| Formula | Symmetry | Method | Result |
|---|---|---|---|
| RbSr2PuBr8 | P2/m | r²SCAN+rVV10 | average volume per atom 37.9 Å^3/atom |
| europium(II) carbodiimide (EuCN2) | Pnma | HSE06 hybrid DFT | calculated lowest direct bandgap 2.50 eV |